Simulation summary

compound & space group & case & functional & remark & EA [eV] & experiment \\
\hline
corundum-type In2O3 & R-3c & (0001) surface, 7.4 Å film & PBE & - & 5.08 & In2O3 (Ia-3): electron affinity = 4.5 eV \\
Sn3GeSe4 & Cm & sheet, 2 layers & PBE & doubtful & 3.45 & - \\
trigonal ordered Mg$_{0.25}$Cd$_{0.5}$Zn$_{0.25}$S & P3m1 & (11-20) face, 4.0 Å film & PBEsol & - & 3.57 & - \\
rhombohedral InZnScO$_4$ & R3m & (11-20) face, 5.2 Å film & PBE & - & 3.71 & - \\
trigonal In$_2$BAs$_3$ & P3m1 & (11-20) face, 4.0 Å film & PBEsol+D3 & - & 3.72 & - \\
trigonal SnTlRbF$_6$ & P3m1 & (11-20) face, 6.2 Å film & PBE & - & 1.97 & - \\
beta-Ge$_3$N$_4$ & P6$_3$/m & (0001) face, 7.7 Å film & PBE+D3(BJ) & - & 5.17 & - \\
stishovite (SiO$_2$) & - & (001) face, 12.1 Å film & PBEsol+D3 & - & 4.07 & SiO2 (phase not stated): electron affinity = 0.9 eV \\
orthorhombic GaCrS$_2$Br$_2$ & Pmm2 & two-dimensional structure, 2 layers & LDA & - & 5.61 & - \\
YSc3InN5 & Imm2 & (010) surface, 4.6 Å film & r2SCAN & - & 2.32 & - \\
Cd2V2O7 & C2/m & (110) surface, 11.1 Å film & PBE0 & - & 3.75 & - \\
anatase TiO2 & I41/amd & (110) surface, 9.3 Å film & RPBE & - & 4.24 & TiO2 (anatase, I41/amd): electron affinity = 4.1 eV (conduction band minimum relative to vacuum) \\
GaSe & - & two-dimensional structure & PBEsol & - & 3.78 & - \\
trigonal ordered In$_{0.5}$Al$_{0.5}$YN$_2$ & P3m1 & (11-20) face, 5.4 Å film & RPBE & - & 2.38 & - \\
Ga$_3$Te$_2$Se & - & two-dimensional structure & PBE & - & 3.50 & - \\
MnSr$_2$O$_4$ & - & film, in (001) orientation,, about 12 Å thick & r2SCAN & not the ground state & 3.75 & - \\